RuAl (CsCl prototype), Σ3 (111)[1-10] symmetric tilt grain boundary, Cu on Al site, area per solute atom of 0.62 nm²; PBEsol (remark: not checked against measurements); impurity segregation energy at the most favourable site with respect to a substitutional lattice site in bulk RuAl (negative = exothermic): -0.53 eV